r2SCAN meta-GGA gives MoLa<sub>6</sub>O<sub>12</sub> (R-3) (temperature: 300) a maximum directional lattice thermal conductivity at 300 K from the Boltzmann transport equation with r2SCAN of 3.43 W/m-K, a smallest eigenvalue of the κ<sub>L</sub> tensor at 300 K (r2SCAN-BTE) of 2.79 W/m-K, a κ<sub>L</sub> anisotropy (max/min) at 300 K from the r²SCAN phonon BTE of 1.23, a direction-averaged phonon thermal conductivity of the isotopically pure crystal at 300 K from the Boltzmann transport equation with r2SCAN of 3.00 W/m-K, a r2SCAN average phonon linewidth-to-frequency ratio at 300 K of 3.3 % and a r2SCAN coherence fraction κ<sub>C</sub>/(κ<sub>P</sub> + κ<sub>C</sub>) at 300 K of 14 %.